Simulation summary

[r2SCAN+rVV10//rev-vdW-DF2] CH3N(C)CHCH2N(CH2)CH2 adsorbed on Al/Co-terminated CoAl(110) (remark: the same calculation in rev-vdW-DF2 missed its lab check; the slab's lower magnetic state isn't used): E_form (ref. CH4(g), NH3(g), H2(g)) = 6.87 eV
[PBEsol (partly with r2SCAN force constants) + T-matrix and Boltzmann transport] zinc-blende BP (space group F-43m), interstitial N, charge +1, no free-carrier scattering (remark: the same calculation in r2SCAN missed its lab check on dopants that give free carriers; from a small supercell, whose images affect the defect strongly): lattice heat conductivity for 1 × 10¹⁷ defects per cubic centimetre at 300 K = 492 W/m-K, lattice thermal conductivity at 300 K for a defect concentration of 1 × 10¹⁸ cm⁻³ = 468 W/m-K, phonon contribution to the thermal conductivity at 300 K with 1 × 10¹⁹ defects per cm³ = 354 W/m-K, phonon thermal conductivity at 300 K and a defect density of 1 × 10²⁰ cm⁻³ = 175 W/m-K, k_L (300 K, defect conc. 1e21 cm⁻³) = 62.5 W/m-K